First-principles data

| crystal | theory | remark | result |
|---|---|---|---|
| In₀.₃₇₅Ga₀.₆₂₅As₀.₈₁₂₅Sb₀.₁₈₇₅/Al₀.₅₆₂₅Ga₀.₄₃₇₅As₀.₄₃₇₅Sb₀.₅₆₂₅ heterostructure, coherently strained to (001)-oriented InP | HSE06 + SOC | - | conduction band lineup (Al₀.₅₆₂₅Ga₀.₄₃₇₅As₀.₄₃₇₅Sb₀.₅₆₂₅ measured from In₀.₃₇₅Ga₀.₆₂₅As₀.₈₁₂₅Sb₀.₁₈₇₅) 0.953 eV; valence band lineup (In₀.₃₇₅Ga₀.₆₂₅As₀.₈₁₂₅Sb₀.₁₈₇₅ measured from Al₀.₅₆₂₅Ga₀.₄₃₇₅As₀.₄₃₇₅Sb₀.₅₆₂₅) -0.00876 eV; calculated energy gap of In₀.₃₇₅Ga₀.₆₂₅As₀.₈₁₂₅Sb₀.₁₈₇₅ 0.505 eV; calculated energy gap of Al₀.₅₆₂₅Ga₀.₄₃₇₅As₀.₄₃₇₅Sb₀.₅₆₂₅ 1.45 eV |
| Ga₀.₁₂₅In₀.₈₇₅As/Al₀.₂₅In₀.₇₅P heterostructure, coherently strained to (001)-oriented In₀.₇₅Al₀.₂₅As | HSE06 + SOC | - | conduction band lineup (Al0.25In0.75P measured from Ga0.125In0.875As) 0.781 eV; valence band lineup (Ga0.125In0.875As measured from Al0.25In0.75P) 0.419 eV; calculated energy gap of Ga0.125In0.875As 0.353 eV; calculated energy gap of Al0.25In0.75P 1.55 eV |
| NaSbO₃/PbTiO₃ heterostructure, coherently strained to (001)-oriented NdGaO₃ | a dielectric-dependent hybrid + SOC | this method failed a lab check: barrier for electrons | conduction band lineup (PbTiO₃ measured from NaSbO₃) 0.911 eV |
| In₀.₁₂₅Al₀.₃₁₂₅Ga₀.₅₆₂₅N/AlN heterostructure, coherently strained to (0001)-oriented GaN | HSE06 + SOC | - | conduction band lineup (AlN measured from In₀.₁₂₅Al₀.₃₁₂₅Ga₀.₅₆₂₅N) 1.37 eV; calculated energy gap of In₀.₁₂₅Al₀.₃₁₂₅Ga₀.₅₆₂₅N 3.24 eV; calculated energy gap of AlN 5.08 eV |
| Ga₀.₅₆₂₅Al₀.₄₃₇₅N/Ga₀.₃₇₅Al₀.₆₂₅N heterostructure, coherently strained to (0001)-oriented AlN | HSE06 + SOC | - | conduction band lineup (Ga0.375Al0.625N measured from Ga0.5625Al0.4375N) 0.274 eV; calculated energy gap of Ga0.5625Al0.4375N 4.26 eV; calculated energy gap of Ga0.375Al0.625N 4.69 eV |
| Si0.1875Ge0.8125/Si on Si(110) | HSE06 + SOC | - | conduction band lineup (Si measured from Si₀.₁₈₇₅Ge₀.₈₁₂₅) -0.134 eV; valence band lineup (Si₀.₁₈₇₅Ge₀.₈₁₂₅ measured from Si) 0.875 eV; calculated energy gap of Si₀.₁₈₇₅Ge₀.₈₁₂₅ 0.381 eV; calculated energy gap of Si 1.12 eV |
| Ga₀.₀₆₂₅In₀.₉₃₇₅As/AlSb heterostructure, coherently strained to (110)-oriented In₀.₈₇₅Al₀.₁₂₅As | HSE06 + SOC | - | conduction band lineup (AlSb measured from Ga0.0625In0.9375As) 1.16 eV; valence band lineup (Ga0.0625In0.9375As measured from AlSb) -0.310 eV; calculated energy gap of Ga0.0625In0.9375As 0.333 eV; calculated energy gap of AlSb 1.18 eV |
| Sn₀.₀₆₂₅Ge₀.₉₃₇₅/Ge₀.₆₂₅Si₀.₃₇₅ heterostructure, coherently strained to (001)-oriented Si₀.₂₅Ge₀.₇₅ | HSE06 + SOC | - | conduction band lineup (Ge0.625Si0.375 measured from Sn0.0625Ge0.9375) -0.117 eV; valence band lineup (Sn0.0625Ge0.9375 measured from Ge0.625Si0.375) 0.466 eV; calculated energy gap of Sn0.0625Ge0.9375 0.521 eV; calculated energy gap of Ge0.625Si0.375 0.869 eV |
| Si/Si0.875Ge0.125 on Si0.75Ge0.25(110) | HSE06 + SOC | - | conduction band lineup (Si₀.₈₇₅Ge₀.₁₂₅ measured from Si) 0.0664 eV; valence band lineup (Si measured from Si₀.₈₇₅Ge₀.₁₂₅) -0.0675 eV; calculated energy gap of Si 1.05 eV; calculated energy gap of Si₀.₈₇₅Ge₀.₁₂₅ 1.05 eV |
| ZnO/Zn0.75Cd0.25O heterostructure, coherently strained to (0001)-oriented Zn0.75Cd0.25O | HSE06 + SOC | - | conduction band lineup (Zn0.75Cd0.25O measured from ZnO) -0.472 eV; calculated energy gap of ZnO 2.47 eV; calculated energy gap of Zn0.75Cd0.25O 1.91 eV |
| In₀.₃₇₅Ga₀.₆₂₅As₀.₆₂₅P₀.₃₇₅/Al₀.₅₆₂₅In₀.₄₃₇₅P heterostructure, coherently strained to (001)-oriented GaAs₀.₉₃₇₅P₀.₀₆₂₅ | HSE06 + SOC | - | conduction band lineup (Al0.5625In0.4375P measured from In0.375Ga0.625As0.625P0.375) 0.185 eV; valence band lineup (In0.375Ga0.625As0.625P0.375 measured from Al0.5625In0.4375P) 0.742 eV; calculated energy gap of In₀.₃₇₅Ga₀.₆₂₅As₀.₆₂₅P₀.₃₇₅ 1.26 eV; calculated energy gap of Al0.5625In0.4375P 2.18 eV |
| Sn₀.₀₃₁₂₅Ge₀.₉₆₈₇₅/Ge₀.₁₈₇₅Si₀.₈₁₂₅ heterostructure, coherently strained to (001)-oriented Si₀.₇₅Ge₀.₂₅ | HSE06 + SOC | - | conduction band lineup (Ge0.1875Si0.8125 measured from Sn0.03125Ge0.96875) -0.384 eV; valence band lineup (Sn0.03125Ge0.96875 measured from Ge0.1875Si0.8125) 0.899 eV; calculated energy gap of Sn0.03125Ge0.96875 0.493 eV; calculated energy gap of Ge0.1875Si0.8125 1.01 eV |
| InAs/GaSb₀.₇₅As₀.₂₅ heterostructure, coherently strained to (001)-oriented InP | HSE06 + SOC | - | conduction band lineup (GaSb0.75As0.25 measured from InAs) 0.790 eV; valence band lineup (InAs measured from GaSb0.75As0.25) -0.475 eV; calculated energy gap of InAs 0.319 eV; calculated energy gap of GaSb0.75As0.25 0.634 eV |
| GaSb₀.₈₇₅As₀.₁₂₅/AlAs heterostructure, coherently strained to (001)-oriented In₀.₄₂₅Ga₀.₅₇₅As | HSE06 + SOC | - | conduction band lineup (AlAs measured from GaSb0.875As0.125) -0.256 eV; valence band lineup (GaSb0.875As0.125 measured from AlAs) 1.30 eV; calculated energy gap of GaSb0.875As0.125 0.674 eV; calculated energy gap of AlAs 1.72 eV |
| Ga₀.₇₅In₀.₂₅N/Al₀.₉₃₇₅In₀.₀₆₂₅N heterostructure, coherently strained to (0001)-oriented GaN | HSE06 + SOC | - | conduction band lineup (Al0.9375In0.0625N measured from Ga0.75In0.25N) 1.64 eV; calculated energy gap of Ga0.75In0.25N 2.30 eV; calculated energy gap of Al0.9375In0.0625N 4.72 eV |
| PbTiO₃/CaHfO₃ heterostructure, coherently strained to (001)-oriented SrTiO₃ | a dielectric-dependent hybrid + SOC | this method failed a lab check: barrier for electrons | conduction band lineup (CaHfO₃ measured from PbTiO₃) 2.88 eV |